Simulation summary

| Crystal | System | Method | Remark | Result |
|---|---|---|---|---|
| H⁺ fragment ion production via e⁻ + SiH<sub>2</sub>(C<sub>2</sub>H<sub>4</sub>) → SiH(C<sub>2</sub>H<sub>4</sub>) + H⁺ + 2e⁻ in the gas phase | - | r²SCAN-D4//ωB97X-D3(BJ) | not checked against measurements | thermochemical threshold energy at 0 K 17.33 eV |
| H adatom on acetylacetonate-covered Ru(0001) (1.9 ligands nm⁻²) | 1.59 nm² cell, acac: acetylacetonate | rev-vdW-DF2 | - | net Bader charge on the adsorbate -0.27 e; work function change on adsorption 0.02 eV; highest harmonic wavenumber of the adsorbate 1115 cm-1 |
| gaseous Se(vinyl)⁺ | singlet, rearranged, cation of: vinylselenium | ωB97X-D3(BJ) | a ground state's spin is unsure | Hirshfeld charge on the Se atom 0.51 e |
| bare buckled-dimer Si(100)-p(2×2) surface | band of the antisymmetric N-C stretch of CH3 bonded to N (mixed with the skeletal bend at Si bonded to N and three Si; rock of CH3 bonded to N; one mode per cell) at the reacting site after the step SiMe3(NMe2) → SiMe3* + NMe2*, 1.2 nm² cell | GGA-PBEsol | the product may have lower forms | harmonic wavenumber 1193 cm-1 |
| amorphous InGaZnO4 (cooled at 270 K/ps) | H atom (neighbours Ga at 1.57 Å (which has 3 O); nearest O at 2.73 and 2.77 Å) at an O vacancy holding one H (charge +1; as H on metal; the missing O was bonded to 1 In, 1 Ga and 2 Zn; nearest metals Ga at 1.9 Å, Zn at 2.4 Å, Zn at 2.5 Å, In at 2.8 Å and Ga at 3.3 Å) | HSE06 on r²SCAN geometries | such values missed their lab check, which had only other elements; a learned potential made the glass | quadrupole coupling C_Q of ²H 0.078 MHz; field-gradient asymmetry η 0.02 |
| aqueous SiF3-OB(OH)3⁻ | before any attack on the bond shown by the dash | ωB97M-V/SMD//B3LYP-D4 | continuum solvation is poor at so high a charge | Si-O Wiberg bond order (bond to the leaving group) 0.88; intrinsic atomic orbital charge on the central Si 2.11 e; intrinsic atomic orbital charge on the leaving O -0.95 e; HOMO energy -10.279 eV; LUMO energy (may be a diffuse state) 0.675 eV |
| Mo(110) surface with a 1/2 ML (2×1) oxygen overlayer in threefold sites | surface Mo atom (bonded to O and 10 Mo, and to C of the adsorbate; 1.0 Å below the adsorbate-free surface's top heavy atom) beside reacted GaEt3 (split into C4H10Ga (on O) and C2H5 (on Mo)), coverage 0.89 per nm² | r²SCAN on r²SCAN+rVV10 geometries | other products may be lower | Bader charge of Mo (ground state) 0.59 e; Bader charge of Mo (with the core hole, counting its charge) 0.13 e |
| titanium at the coincidence-lattice interface of molybdenum (110) with the nitrogen-terminated (0001) face of WC-type TaN | one solute atom per 1.05 nm², matched at 15:14 surface cells, rotated by 0.4°, TaN strained by 1.4% and -0.7% | GGA-PBEsol | the same calculation in r2SCAN missed its lab check; an idealized interface, with no sites tried inside the TaN; the fracture surfaces are metastable | Rice-Wang change in the work of separation per solute atom (negative if embrittling) (solute on the Mo fracture surface) 0.70 eV |
| a-InGaZnO (In:Ga:Zn = 3:1:1) | Ga atom (bonded to 5 O at 1.88 to 1.99 Å), defect-free, quenched sample 2 | r²SCAN with semicore states | such values missed their lab check; a learned potential made the glass | quadrupole coupling C_Q of ⁷¹Ga 19.4 MHz |
| gas-phase reaction Si(CH3)3(OH) → Si(CH3)2(O) + CH4 | - | PBE0-D3(BJ) | not checked against measurements | reaction enthalpy at 298 K 170.5 kJ/mol; reaction entropy at 298 K and 1 bar 138 J/(mol K) |
| SiHCl3 adsorbed on α-cristobalite SiO2(101) with 4.9 Si-CH3 per nm² | coverage 0.61 per nm², intact | HSE06-D3//r²SCAN+rVV10 | not checked against measurements | adsorption energy (negative if bound) -0.44 eV |
| bare Cu(111) | tetrakis(dimethylamido)hafnium adsorbed on a full inhibitor layer of 1,2,4-triazole (bound by triazole → C2H2N3* + ½ H2; 5.4 per nm²), less one molecule per cell,, 1.48 nm² cell | r²SCAN+rVV10 | not checked against measurements; a better pose may have been missed; the inhibitors move aside, over an unknown barrier | molecular adsorption energy (negative if bound) -1.58 eV |
| wurtzite CoO(0001) with 5.7 bridging OH per nm² (a model of cobalt's native oxide) | reaction [C2H3O2]* + Ru(EtCp)2 → EtCp* + [C2H3O2]Ru(EtCp)* (Ru(EtCp)2 = bis(ethylcyclopentadienyl)ruthenium) at a full inhibitor layer of acetic acid (bound by AcOH + OH* → C2H3O2* + H2O; 5.7 per nm²), less one molecule per cell,, 1.40 nm² cell | HSE06-D3(BJ)//r²SCAN+rVV10 | not checked against measurements; from a constrained structure, not a true saddle | transition-state energy (relative to the separated reactants) 4.21 eV; activation barrier (from the adsorbed state) 5.01 eV |
| gaseous IrOCl3 | name: trichlorooxoiridium | ωB97X-D3(BJ) | - | Ir-O distance 1.657 Å; Ir-Cl distance (center to ligand) 2.220 Å; Cl-Ir-Cl angle 98 degrees; smallest Cl-Ir-O angle 119 degrees; largest Cl-Ir-O angle 120 degrees |
| gas-phase dissociative ionization e⁻ + SiMe2I2 → SiMeI2 + CH3⁺ + 2 e⁻ | - | B2GP-PLYP-D3(BJ)//ωB97X-D3(BJ) | not checked against measurements | thermochemical threshold energy at 0 K 13.46 eV |
| monoclinic hafnia | hydrogen-tin pair (H<sub>i</sub>–Sn<sub>Hf</sub>), charge +1, C1 symmetry, atom: the defect's H, with 1 O and 1 Hf as neighbours | r²SCAN | - | single-atom (Einstein) wavenumber (stiffest axis, with all other atoms held) 3417 cm-1; single-atom (Einstein) wavenumber (middle axis, with all other atoms held) 954 cm-1; single-atom (Einstein) wavenumber (softest axis, with all other atoms held) 751 cm-1 |